Simulation summary

rhombohedral LiNbO₃ [R3m] / DFT-r2SCAN / distance to the next valence band 0.24 eV